{"formula": "elementary step CH₃OH* + F* ⟶ CH₃O* + HF* on F-precovered Mo(110) at 7.1 F per nm²", "case": "1.12 nm² cell", "xc": "rev-vdW-DF2", "remark": "this method missed its lab check on clean surfaces' barriers; the layer rearranges into a higher form than its reference, and a lower one may exist; an adsorbed state may be short-lived", "Ea,rev (from separately adsorbed products) [eV]": 0.46}